Simulation summary

r2SCAN meta-GGA gives In2Al2P3Sb in R3m (+1% biaxial strain in the (11-20) plane) a computed energy band gap of 0.7 eV.
HISS predicts that Al3N2P in I-4m2 (on the lattice of Ga3N2P) has a computed energy band gap of 1.2 eV.
HISS gives InB4P5 in R3m a computed energy band gap of 0.0 eV.
DFT (PBEsol) gives Fr2PdH6 in Fm-3m (at 3 GPa) a computed energy band gap of 3.1 eV.